Calculated properties

Calculations on aluminum (100) surface, bare before adsorption, with 3.1 × 10¹⁴ Br atoms/cm² adsorbed (in-plane supercell area: 1.27 nm2) with r²SCAN+rVV10 (remark: a rebuilt layer, which a real surface needn't reach; from a provisional projection) yield an ICOHP prior to modification, averaged over the intact Al–Al back bonds of a lifted surface Al that ends up bound to 1 added Br of -2.57 eV and a modified-surface mean ICOHP for the intact backbonds to Al at a lifted surface Al atom that binds 1 of the introduced Br atoms of -2.96 eV.